formula; symmetry; case; functional; remark; result
(010)-oriented La2CuSi2 surface; C2/m, #12; 8.4 Å slab; PBEsol; -; N(E) within ~0.2 eV of E_F 0.809 states/eV per atom
(11-20)-oriented CoPt2Ni4 surface; R3m, #160; 6.5 Å slab; LDA; doubtful: it includes the strain energy of another functional's geometry; surface energy 2.90 J/m²
Pb5S2Se2Te; Cm, #8; neutral Se monovacancy (site 2 of 2), vs. pure elements, 30 atoms/cell; AM05; doubtful: it includes the strain energy of another functional's geometry; energy of formation 2.25 eV
Ba5Pt2In; Fmmm, #69; neutral Ba monovacancy (14-fold site), supercell size: 32 atoms; r²SCAN+rVV10; -; N(E) within ~0.4 eV of E_F 0.672 states/eV per atom